Simulation summary

Crystal & System & Functional & Remark & Result \\
\hline
pair of neutral S and Cd atoms in vacuum & S → Cd (at rest), vs. E_lab, classical scattering on the repulsive part of V(r), lowest state found & scalar-relativistic r2SCAN & not checked against measurements & nuclear stopping cross section (at 129 eV) 171 eV Å²; nuclear stopping cross section (at 386 eV) 317 eV Å²; nuclear stopping cross section (at 1285 eV) 564 eV Å²; nuclear stopping cross section (at 3856 eV) 818 eV Å² \\
pair of neutral Si and Sr atoms in vacuum & Si → Sr (at rest), vs. E_lab, classical scattering on the repulsive part of V(r), lowest state found & scalar-relativistic r2SCAN & not checked against measurements & nuclear stopping cross section (at 132 eV) 193 eV Å²; nuclear stopping cross section (at 396 eV) 328 eV Å²; nuclear stopping cross section (at 1321 eV) 518 eV Å²; nuclear stopping cross section (at 3962 eV) 725 eV Å² \\
an isolated pair of neutral Ru and Pb atoms & lowest electronic state found, classical scattering by the repulsive part of the potential, Ru striking Pb at rest, by laboratory energy & scalar-relativistic r2SCAN & not checked against measurements & nuclear stopping cross section (at 149 eV) 373 eV Å²; nuclear stopping cross section (at 446 eV) 729 eV Å²; nuclear stopping cross section (at 1488 eV) 1390 eV Å²; nuclear stopping cross section (at 4463 eV) 2350 eV Å² \\
pair of neutral Tc and Ir atoms in vacuum & Ir → Tc (at rest), vs. E_lab, classical scattering on the repulsive part of V(r), lowest state found & scalar-relativistic r2SCAN & not checked against measurements & nuclear stopping cross section (at 296 eV) 638 eV Å²; nuclear stopping cross section (at 889 eV) 1310 eV Å²; nuclear stopping cross section (at 2963 eV) 2630 eV Å²; nuclear stopping cross section (at 8890 eV) 4440 eV Å² \\
pair of neutral Rb and Zr atoms in vacuum & Rb → Zr (at rest), vs. E_lab, classical scattering on the repulsive part of V(r), lowest state found & scalar-relativistic r2SCAN & not checked against measurements & nuclear stopping cross section (at 194 eV) 494 eV Å²; nuclear stopping cross section (at 581 eV) 901 eV Å²; nuclear stopping cross section (at 1937 eV) 1560 eV Å²; nuclear stopping cross section (at 5811 eV) 2430 eV Å² \\
pair of neutral Cr and Pd atoms in vacuum & Pd → Cr (at rest), vs. E_lab, classical scattering on the repulsive part of V(r), lowest state found & scalar-relativistic r2SCAN & not checked against measurements & nuclear stopping cross section (at 305 eV) 514 eV Å²; nuclear stopping cross section (at 914 eV) 979 eV Å²; nuclear stopping cross section (at 3047 eV) 1840 eV Å²; nuclear stopping cross section (at 9140 eV) 2920 eV Å² \\
pair of neutral Co and Ni atoms in vacuum & Co → Ni (at rest), vs. E_lab, classical scattering on the repulsive part of V(r), lowest state found & scalar-relativistic r2SCAN & not checked against measurements & nuclear stopping cross section (at 200 eV) 315 eV Å²; nuclear stopping cross section (at 601 eV) 591 eV Å²; nuclear stopping cross section (at 2004 eV) 1060 eV Å²; nuclear stopping cross section (at 6012 eV) 1700 eV Å² \\
pair of neutral Be and Lu atoms in vacuum & Lu → Be (at rest), vs. E_lab, classical scattering on the repulsive part of V(r), lowest state found & scalar-relativistic r2SCAN & not checked against measurements & nuclear stopping cross section (at 2041 eV) 452 eV Å²; nuclear stopping cross section (at 6124 eV) 744 eV Å²; nuclear stopping cross section (at 20414 eV) 1150 eV Å²; nuclear stopping cross section (at 61243 eV) 1520 eV Å² \\
pair of neutral Ta and Re atoms in vacuum & Re → Ta (at rest), vs. E_lab, classical scattering on the repulsive part of V(r), lowest state found & scalar-relativistic r2SCAN & not checked against measurements & nuclear stopping cross section (at 203 eV) 499 eV Å²; nuclear stopping cross section (at 609 eV) 1040 eV Å²; nuclear stopping cross section (at 2029 eV) 2140 eV Å²; nuclear stopping cross section (at 6087 eV) 3840 eV Å² \\
pair of neutral Li and In atoms in vacuum & Li → In (at rest), vs. E_lab, classical scattering on the repulsive part of V(r), lowest state found & scalar-relativistic r2SCAN & not checked against measurements & nuclear stopping cross section (at 106 eV) 24.7 eV Å²; nuclear stopping cross section (at 318 eV) 38.4 eV Å²; nuclear stopping cross section (at 1060 eV) 53.8 eV Å²; nuclear stopping cross section (at 3181 eV) 64.8 eV Å² \\
pair of neutral C and Ca atoms in vacuum & C → Ca (at rest), vs. E_lab, classical scattering on the repulsive part of V(r), lowest state found & scalar-relativistic r2SCAN & not checked against measurements & nuclear stopping cross section (at 130 eV) 90.6 eV Å²; nuclear stopping cross section (at 390 eV) 154 eV Å²; nuclear stopping cross section (at 1300 eV) 213 eV Å²; nuclear stopping cross section (at 3899 eV) 248 eV Å² \\
an isolated pair of neutral H and Mg atoms & lowest electronic state found, classical scattering by the repulsive part of the potential, Mg striking H at rest, by laboratory energy & scalar-relativistic r2SCAN & not checked against measurements & nuclear stopping cross section (at 2511 eV) 108 eV Å²; nuclear stopping cross section (at 7534 eV) 118 eV Å²; nuclear stopping cross section (at 25112 eV) 111 eV Å² \\
pair of neutral Cr and Ir atoms in vacuum & Cr → Ir (at rest), vs. E_lab, classical scattering on the repulsive part of V(r), lowest state found & scalar-relativistic r2SCAN & not checked against measurements & nuclear stopping cross section (at 127 eV) 170 eV Å²; nuclear stopping cross section (at 381 eV) 339 eV Å²; nuclear stopping cross section (at 1271 eV) 660 eV Å²; nuclear stopping cross section (at 3812 eV) 1090 eV Å² \\
pair of neutral C and P atoms in vacuum & C → P (at rest), vs. E_lab, classical scattering on the repulsive part of V(r), lowest state found & scalar-relativistic r2SCAN & not checked against measurements & nuclear stopping cross section (at 139 eV) 107 eV Å²; nuclear stopping cross section (at 416 eV) 160 eV Å²; nuclear stopping cross section (at 1388 eV) 219 eV Å²; nuclear stopping cross section (at 4163 eV) 242 eV Å² \\
an isolated pair of neutral Ge and Zr atoms & lowest electronic state found, classical scattering by the repulsive part of the potential, Zr striking Ge at rest, by laboratory energy & scalar-relativistic r2SCAN & not checked against measurements & nuclear stopping cross section (at 226 eV) 488 eV Å²; nuclear stopping cross section (at 677 eV) 899 eV Å²; nuclear stopping cross section (at 2256 eV) 1610 eV Å²; nuclear stopping cross section (at 6768 eV) 2590 eV Å² \\
an isolated pair of neutral F and Lu atoms & lowest electronic state found, classical scattering by the repulsive part of the potential, F striking Lu at rest, by laboratory energy & scalar-relativistic r2SCAN & not checked against measurements & nuclear stopping cross section (at 111 eV) 56.2 eV Å²; nuclear stopping cross section (at 333 eV) 104 eV Å²; nuclear stopping cross section (at 1109 eV) 186 eV Å²; nuclear stopping cross section (at 3326 eV) 275 eV Å² \\
pair of neutral V and Xe atoms in vacuum & V → Xe (at rest), vs. E_lab, classical scattering on the repulsive part of V(r), lowest state found & scalar-relativistic r2SCAN & not checked against measurements & nuclear stopping cross section (at 139 eV) 271 eV Å²; nuclear stopping cross section (at 416 eV) 492 eV Å²; nuclear stopping cross section (at 1388 eV) 838 eV Å²; nuclear stopping cross section (at 4164 eV) 1300 eV Å² \\
pair of neutral N and Mn atoms in vacuum & Mn → N (at rest), vs. E_lab, classical scattering on the repulsive part of V(r), lowest state found & scalar-relativistic r2SCAN & not checked against measurements & nuclear stopping cross section (at 492 eV) 295 eV Å²; nuclear stopping cross section (at 1477 eV) 534 eV Å²; nuclear stopping cross section (at 4922 eV) 858 eV Å²; nuclear stopping cross section (at 14767 eV) 1060 eV Å² \\
an isolated pair of neutral He and Au atoms & lowest electronic state found, classical scattering by the repulsive part of the potential, He striking Au at rest, by laboratory energy & scalar-relativistic r2SCAN & not checked against measurements & nuclear stopping cross section (at 102 eV) 6.90 eV Å²; nuclear stopping cross section (at 306 eV) 11.1 eV Å²; nuclear stopping cross section (at 1020 eV) 16.2 eV Å²; nuclear stopping cross section (at 3061 eV) 19.5 eV Å² \\
pair of neutral Sc and Re atoms in vacuum & Re → Sc (at rest), vs. E_lab, classical scattering on the repulsive part of V(r), lowest state found & scalar-relativistic r2SCAN & not checked against measurements & nuclear stopping cross section (at 514 eV) 640 eV Å²; nuclear stopping cross section (at 1543 eV) 1260 eV Å²; nuclear stopping cross section (at 5142 eV) 2390 eV Å²; nuclear stopping cross section (at 15426 eV) 3810 eV Å² \\
an isolated pair of neutral F and La atoms & lowest electronic state found, classical scattering by the repulsive part of the potential, La striking F at rest, by laboratory energy & scalar-relativistic r2SCAN & not checked against measurements; the basis may hold a barely bound electron too tightly & nuclear stopping cross section (at 24934 eV) 2450 eV Å² \\
pair of neutral He and Tl atoms in vacuum & He → Tl (at rest), vs. E_lab, classical scattering on the repulsive part of V(r), lowest state found & scalar-relativistic r2SCAN & not checked against measurements & nuclear stopping cross section (at 102 eV) 7.40 eV Å²; nuclear stopping cross section (at 306 eV) 11.3 eV Å²; nuclear stopping cross section (at 1020 eV) 16.2 eV Å²; nuclear stopping cross section (at 3059 eV) 19.3 eV Å² \\
pair of neutral Ca and Zr atoms in vacuum & Zr → Ca (at rest), vs. E_lab, classical scattering on the repulsive part of V(r), lowest state found & scalar-relativistic r2SCAN & not checked against measurements & nuclear stopping cross section (at 328 eV) 579 eV Å²; nuclear stopping cross section (at 983 eV) 1050 eV Å²; nuclear stopping cross section (at 3276 eV) 1790 eV Å²; nuclear stopping cross section (at 9828 eV) 2590 eV Å² \\
pair of neutral Ar and Rb atoms in vacuum & Rb → Ar (at rest), vs. E_lab, classical scattering on the repulsive part of V(r), lowest state found & scalar-relativistic r2SCAN & not checked against measurements & nuclear stopping cross section (at 314 eV) 618 eV Å²; nuclear stopping cross section (at 942 eV) 1040 eV Å²; nuclear stopping cross section (at 3139 eV) 1630 eV Å²; nuclear stopping cross section (at 9418 eV) 2330 eV Å² \\